crystal & symmetry & system & method & remark & result \\
\hline
pristine (101) facet of anatase TiO2 & - & O atom (bonded to C, and to Ti of the surface; accepting an H bond from O) of intact adsorbed acetylacetone (enol), at a coverage of 0.86/nm² & r2SCAN+rVV10 & - & bond length O-C 1.27 Å; bond length O-Ti (to the surface) 2.19 Å; hydrogen-bond length from H to its acceptor (accepted from O) 1.60 Å; height above the adsorbate-free surface's top heavy atom 1.3 Å \\
amorphous LaAlO3 & - & reaction Al-O + H2O → Al-OH + H-O of one molecule with one Al-O bond, at one 1.78 Å bond picked as typical, with the attacked Al bonded to 4 O, and the leaving O to 2 Al and 1 La at angles of 114° and 122° to the bond, at the transition state & r2SCAN+rVV10 & a learned potential made the glass & Bader charge of the attacked Al 2.47 e; Bader charge of the leaving O -1.54 e; Bader charge of the molecule's O -1.42 e; Bader charge of the transferred H 0.62 e \\
a-CaMgSi2O6 & - & reaction Ca-O + HF → Ca-F + H-O of one molecule with one Ca-O bond, for one 2.31 Å bond chosen for a low-energy transition state, attacked Ca bonded to 6 O, leaving O bonded to 1 Si and 2 Ca at 108° and 132° to that bond & r2SCAN+rVV10 & this method missed its lab check on reaction energies; a learned potential made the glass; other bonds change too; the search is unsure in glasses with a metal; the molecule falls apart with no barrier; the attacked bond doesn't fully break & free energy of reaction (each gas at 1 bar, 25 °C) -1.20 eV; free energy of reaction (each gas at 1 bar, 400 °C) -0.60 eV; free energy of reaction (each gas at 1 bar, 900 °C) 0.18 eV \\
ZrSSe-on-HfSe2 bilayer, AbC AbC stacked, with the ZrSSe layer ordered S-Zr-Se upward & - & stacking listed bottom to top, anions in uppercase, layers strained to a common in-plane lattice constant & rev-vdW-DF2 & not checked against measurements & theoretical band gap 0.31 eV \\
barium-doped ZrO2 in the polar Pca2_1 phase, Ba on 6.25% of cation sites with compensating V_O on 3.12% of O sites & - & epitaxially strained to the (111) plane of the polar phase at -2% biaxial strain, in its own lowest-energy orientation, single Zr30Ba2O62 SQS & HSE06 on r2SCAN+rVV10 geometries & not checked against measurements & highest filled level relative to the polar Pca21 film's (aligned at the anions) 0.00 eV; lowest empty level relative to the polar Pca21 film's (aligned at the anions) 0.00 eV \\
an O vacancy near the interface of amorphous Al2O3 on bixbyite In2O3(001) & - & 3.1 Å into the amorphous Al2O3 from interface 2, at a site bonded to 3 Al & HSE06 hybrid DFT & one site in one model; not converged with the cell's size; a lower structure may be missing; this method missed its lab check & effective correlation energy U (charge +1) -1.40 eV \\
HfO4Zr & P-1, triclinic & Y on the Hf site, atomically ordered alloy & DD-RSH-CAM & this method missed its lab check & transition level below conduction band (+1/-1) 4.98 eV \\
MoO2Cl2* dissociation to MoOCl2* + O* on CO/Mo(110) with 7.1 CO species/nm² & - & surface cell area 1.12 nm² & rev-vdW-DF2 & this method missed its lab check on clean surfaces' barriers & energy of the transition state relative to the gas-phase reactant -3.37 eV; energy of the transition state less that on the clean surface, both relative to the gas 1.33 eV \\
amorphous In-Ga oxide (In:Ga = 3:1) & - & O atom (bonded to 3 In; 2.75 Å from the defect) at an O vacancy holding two H (charge 0; as two H on metals; the missing O was bonded to 4 In; nearest metals In at 2.2 Å, In at 2.2 Å, In at 2.2 Å, In at 2.4 Å and In at 3.7 Å) & LAK on r2SCAN geometries & such values missed their lab check; a learned potential made the glass & quadrupole coupling C_Q of ¹⁷O 4.91 MHz \\
AlSb (space group F-43m) doped with S to 1.1×10²¹ cm⁻³ (6.25% substitution of Sb) & - & periodically repeated neutral impurity, at the pure host's r2SCAN+rVV10 lattice constants, SOC not included & LAK on r2SCAN geometries & not checked against measurements; its carriers are neither clearly free nor bound & shift of the valence band edge on doping (aligned at the host's cores) -0.102 eV; spectral weight kept by the valence band edge 90 %; share of the valence band edge on S 1.1 %; spin splitting of the valence band edge (minority minus majority) 0.004 eV \\
CH2C* → CHC* + H* step on the (001) face of Al/Cu-terminated η2-CuAl, indexed with b < c < a & - & - & rev-vdW-DF2 & this method missed its lab check & activation barrier from the adsorbed reactant 1.07 eV \\
a-SiO2 surface, OH coverage 4.1 nm⁻² & - & reaction O-H* + O-SiH2Me* → (O)2SiHMe* + H2 (later ligand exchange; following O-H* + SiH3Me → O-SiH2Me* + H2; the grafted Si is bonded to one O of the surface), 1.45 nm² surface cell & transition-state theory on RPBE//r2SCAN+rVV10 & r2SCAN+rVV10 missed its lab check on barriers; one patch of a glass that a learned potential made & log10 of the rate constant of crossing the barrier in s⁻¹ (100 °C) -5.5; log10 of the rate constant of crossing the barrier in s⁻¹ (200 °C) -1.9; log10 of the rate constant of crossing the barrier in s⁻¹ (300 °C) 0.4; log10 of the rate constant of crossing the barrier in s⁻¹ (400 °C) 2.1 \\
Si(100)-(2×1) surface with all dimers doubly occupied by F (one per dimer atom) & - & one impact of a neutral 5 eV H atom, vertical incidence, aimed 0.1 Å from the highest Si, line passing 0.59 Å from an F at z = +1.5 Å and 0.10 Å from an Si at z = 0 (z up from the top), slab 0 K, at the projectile's peak force & r2SCAN molecular dynamics & one trajectory, not a mean & force on the projectile 16.1 eV/Å; distance from the projectile to the nearest Si atom 1.13 Å; depth of the projectile (below the host's highest atom, negative above it) -0.80 Å \\
C & Fd-3m & Li on C's site, charge 0, spin 3/2, about C3v symmetry & r2SCAN on HSE06 geometries & such values missed their lab check; not corrected for spin contamination & zero-field splitting D (spin-spin part only) -432 MHz; size of the zero-field splitting E (spin-spin part only) 0.00 MHz \\
aqueous cleavage of the Si-O bond of Si(OH)2-O in the ring Si(OH)2O(SiH2O)2 (a cluster model of strained SiO2) by OH⁻ with N(CH3)4⁺ & - & associative reaction path, 1 M etchant as a preformed complex, 3 added explicit waters & ωB97M-V/SMD//B3LYP-D4 & this method missed its lab check; the change with temperature is unreliable & Gibbs energy barrier at 80 °C (largest rise from the reactants or any minimum reached first) 57.3 kJ/mol; log10 of the Eyring rate per bond in s⁻¹ (80 °C, 1 mol/L of preassociated etchant) 4.4 \\
(Pb, H) co-doped anatase TiO2 (1 Pb_Ti + 2 H_i in 16 f.u.) & - & minimum-energy configuration among those examined, symmetry C2, at zero applied stress & r2SCAN+rVV10 & not checked against measurements & share of O in the valence band edge 0.65; share of Pb in the valence band edge 0.27; share of Ti in the valence band edge 0.08; share of Ti in the conduction band edge 0.96 \\